At the r²SCAN level, BaAu4In2 [I4/mmm] shows a resistivity times mean free path along worst axis of 20.6 ×10⁻¹⁶ Ω m².
According to r²SCAN, Pd7Al2Si2 [Imm2] has an energy of formation of -0.70 eV per atom.
According to r²SCAN, Ti2GaGe [P2_1/m] has an electrons per atom (filled shells, Ti 3d) of 3.0, a band centre from the Fermi level (filled shells, Ti 3d) of -1.59 eV, an electrons per atom (filled shells, Ga 4s) of 1.2, a band centre from the Fermi level (filled shells, Ga 4s) of -6.80 eV, an electrons per atom (filled shells, Ga 4p) of 2.5 and a band centre from the Fermi level (filled shells, Ga 4p) of -3.06 eV.
At the r²SCAN level, LaAgAuGe2 [I-4m2] shows an energy of formation of -0.59 eV per atom.
At the r²SCAN level, NbGaAl [Cmcm] shows a plasma frequency of 4.22 eV, a rms Fermi velocity of 5.85 ×10⁵ m/s, a resistivity times mean free path of 17.2 ×10⁻¹⁶ Ω m², a lowest plasma frequency of 3.21 eV, a highest plasma frequency of 5.31 eV and a resistivity times mean free path along best axis of 11.0 ×10⁻¹⁶ Ω m².
At the r²SCAN+rVV10 level, C7H9CuNO7P2 [P-1] shows a shear modulus of 16.9 GPa, a Young's modulus of 43.2 GPa, a Poisson ratio of 0.28, a density of 2.35 g/cm³, a hydrostatic bulk modulus of 27.1 GPa and a universal anisotropy index of 2.3.
At the r²SCAN level, Sc6InP2S3 [C2/m] shows a mean Bader charge (Sc) of 1.63 e, a mean Bader charge (In) of -1.44 e, a mean Bader charge (P) of -1.88 e and a mean Bader charge (S) of -1.53 e.
According to r²SCAN, BaMgCu [I4/mmm] has a states at the Fermi level of 0.81 per eV per atom.